Crystal & Space group & Functional & Calculated energy band gap [eV] \\
\hline
STe₂Zn₃ & No. 4 & r²SCANh & 2.44 \\
ilmenite-type zinc metagermanate & - & HSE06 & 4.45 \\
CdGeSe₂Sn₃Te₃ & No. 156 & r²SCANh & 0.46 \\
Ga₃HN₃Na & No. 160 & HSE06 & 0.91 \\